Calculated properties

According to ωB97M-V//ωB97X-D3(BJ), the gas-phase dissociation ZrCl3(OEt)⁻ → ZrCl3 + OEt⁻ (remark: not checked against measurements) has a dissociation energy at 0 K of 4.42 eV. According to ωB97M-V//ωB97X-D3(BJ), the dissociation of SnHBr2⁻ into SnBr2⁻ and H in the gas phase (remark: not checked against measurements) has a dissociation energy at 0 K of 2.68 eV. At the ωB97M-V//ωB97X-D3(BJ) level, the gas-phase dissociation Sn(NMe2)⁻ → Sn⁻ + NMe2 (remark: not checked against measurements) shows a dissociation energy at 0 K of 1.98 eV. According to ωB97M-V//ωB97X-D3(BJ), CH2BrI⁻(g, loosely bound complex) → CH2I(g) + Br⁻(g) (remark: not checked against measurements) has a dissociation energy at 0 K of 0.59 eV. At the ωB97M-V//ωB97X-D3(BJ) level, the gas-phase dissociation MnMe(CO)⁺ → MnMe + CO⁺ (remark: not checked against measurements; unsure, as CCSD(T) disagrees; a ground state's spin is unsure) shows a dissociation energy at 0 K of 8.48 eV. At the ωB97M-V//ωB97X-D3(BJ) level, the gas-phase dissociation LaCl3(NCMe)⁻ → LaCl2(NCMe) + Cl⁻ (NCMe: acetonitrile) (remark: not checked against measurements) shows a dissociation energy at 0 K of 2.80 eV. According to ωB97M-V//ωB97X-D3(BJ), the gas-phase dissociation Ru(NMe2)2⁻ → Ru(NMe2) + NMe2⁻ (remark: not checked against measurements; a ground state's spin is unsure) has a dissociation energy at 0 K of 3.30 eV. According to ωB97M-V//ωB97X-D3(BJ), cleavage of free GeF3⁺ into GeF2 and F with the charge retained on the F fragment (remark: not checked against measurements) has a dissociation energy at 0 K of 10.08 eV.